Simulation summary

| Crystal | Case | Theory | Remark | Zero-point contribution to ΔH_sub [kJ mol⁻¹] |
|---|---|---|---|---|
| solid-state Cr(C6H6)2 | molecular crystal, space group Pa-3, 4 formula units per primitive cell | rev-vdW-DF2 | this method missed its lab check on differences between like compounds | -2.1 |
| solid C2H4Cl6Ge2 (SMILES [Cl][Ge]([Cl])([Cl])[CH2][CH2][Ge]([Cl])([Cl])[Cl]) | molecular crystal, space group P21/c, 2 formula units per primitive cell, hypothetical packing copied from the Si analogue | rev-vdW-DF2 | this method missed its lab check on differences between like compounds | -1.5 |
| direct conversion of solid Ga2I6 into Ga2I6 vapor | crystal of discrete molecules packed in P21/c, 2 f.u. in the primitive cell | rev-vdW-DF2 | this method missed its lab check on differences between like compounds | -1.4 |
| solid Zn(tBu)2 | crystal of discrete molecules packed in Pnma, primitive cell of 4 f.u. | rev-vdW-DF2 | this method missed its lab check on differences between like compounds | -1.9 |
| solid Hf(C8H13O3)2(OiPr)2 (C8H13O3 has SMILES CC([O-])=CC(=O)OC(C)(C)C) | crystal of discrete molecules packed in C2/c, 2 f.u. in the primitive cell | rev-vdW-DF2 | this method missed its lab check on differences between like compounds | -3.1 |
| solid-state SiF4 | molecular crystal, I-43m, Z = 1 per primitive cell, hypothetical packing taken from the Ge analogue | rev-vdW-DF2 | this method missed its lab check on differences between like compounds | -1.9 |
| sublimation 1/2 Al2(C4H7O3)2(Me)4(s) → AlC6H13O3(g) (C4H7O3 has SMILES COC(=O)C(C)[O-]) | molecular crystal, SG P21/c, 2 f.u./primitive cell, hypothetical packing modeled on the Ga analog | rev-vdW-DF2 | this method missed its lab check on differences between like compounds | -7.4 |
| solid W(acac)(OMe)3O | molecular crystal, space group P21/c, 4 formula units per primitive cell | rev-vdW-DF2 | this method missed its lab check on differences between like compounds | -5.0 |
| sublimation Ga2(C2H7N2)2H4(s) → Ga2(C2H7N2)2H4(g) (C2H7N2 has SMILES CN(C)[NH-]) | molecular crystal, space group Cc, 2 formula units per primitive cell | rev-vdW-DF2 | this method missed its lab check on differences between like compounds | -4.3 |
| solid [Ga(acac)3] complex | molecular crystal, SG P21/c, 4 f.u./primitive cell, hypothetical packing modeled on the Al analog | rev-vdW-DF2 | this method missed its lab check on differences between like compounds | -6.5 |
| solid Ga(py)I3 | crystal of discrete molecules packed in P-1, 2 f.u. in the primitive cell | rev-vdW-DF2 | this method missed its lab check on differences between like compounds | -1.4 |
| sublimation 1/2 Ga2(C2H7N2)2(Me)4(s) → GaC4H13N2(g) (C2H7N2 has SMILES CN(C)[NH-]) | molecular solid, P-1, 1 f.u. per primitive cell | rev-vdW-DF2 | this method missed its lab check on differences between like compounds | -8.0 |